1. RbIrO4 (C2/c): r²SCAN shifted to the HSE06 gap index of refraction for b-polarized light (589 nm) 2.03, c-axis refractive index at 589 nm 2.33, n(589 nm) for E ⊥ bc 2.53
2. RbBaUS4 (I4mm): r²SCAN+rVV10 shifted to the HSE06 gap RI at 589 nm (polarization ⊥ c) 2.53, c-axis refractive index at 589 nm 2.55
3. Ba4MnN4 (P-1): r²SCAN shifted to the HSE06 gap index of refraction at 589 nm for light polarized 38° from the c-axis 2.24, n (λ = 589 nm, E at 17° to a) 2.18, refractive index at 589 nm in a direction 19° from the b axis 2.93
4. BaVO3 (Cm): r²SCAN+U shifted to the HSE06 gap index of refraction at 589 nm for light polarized 13° from the c-axis 1.50, n (λ = 589 nm, E at 12° to a) 1.99, index of refraction for b-polarized light (589 nm) 2.08
5. ZrS2Br12 (R-3m): r²SCAN+rVV10 shifted to the HSE06 gap RI at 589 nm (polarization ⊥ c) 2.67, c-axis refractive index at 589 nm 2.17
6. Gd3NbO7 (P-1): r²SCAN shifted to the HSE06 gap index of refraction at 589 nm for light polarized 32° from the c-axis 2.12, n (λ = 589 nm, E at 44° to a) 2.13, refractive index at 589 nm in a direction 30° from the b axis 2.17
7. BaNd2S4 (Pnma): r²SCAN+rVV10 shifted to the HSE06 gap refractive index at 589 nm for light polarized along a 2.53, index of refraction for b-polarized light (589 nm) 2.55, c-axis refractive index at 589 nm 2.54
8. Ra2MnB6O12 (R-3): r²SCAN+U shifted to the HSE06 gap RI at 589 nm (polarization ⊥ c) 1.74, c-axis refractive index at 589 nm 1.65
9. CmOBr (P4/nmm): r²SCAN+rVV10 shifted to the HSE06 gap RI at 589 nm (polarization ⊥ c) 2.16, c-axis refractive index at 589 nm 2.09
10. FrKBr2 (R-3m): r²SCAN+rVV10 shifted to the HSE06 gap RI at 589 nm (polarization ⊥ c) 1.67, c-axis refractive index at 589 nm 1.68
11. Ca4Mn3O3(BO3)3(CO3) (P6_3): r²SCAN+U shifted to the HSE06 gap RI at 589 nm (polarization ⊥ c) 1.86, c-axis refractive index at 589 nm 1.90 [measured: refractive index 1.81 (gaudefroyite, at 589 nm, in the basal plane), refractive index 2.02 (gaudefroyite, at 589 nm, along c)]
12. C17H15NS (P21): r²SCAN+rVV10 shifted to the HSE06 gap index of refraction for b-polarized light (589 nm) 1.68, n (λ = 589 nm, E at 3° to a) 1.97, 589 nm index of refraction with vibration direction nearly normal to (001) 2.28